Simulation summary

[r2SCAN+rVV10] NH₂/H-terminated AlN(101̄0) (one NH₂ on each surface Al, one H on each surface N), band of the antisymmetric C-H stretch of CH3 bonded to C (6 modes per cell) at the reacting site after the step N-H* + Hf(NEtMe)4 → N-Hf(NEtMe)3* + HNEtMe, 0.9 nm² cell (remark: noisy force constants; the product may have lower forms): k_∥ (Cartesian, interatomic, along the bond) = 29.7 eV/Å²